First-principles data

Ga4Al4Te3SeS4 (space group P3m1); HSE06+D3; formation energy referenced to the P3m1 phases of GaAlTeS and GaAlSeS 1.228 meV atom⁻¹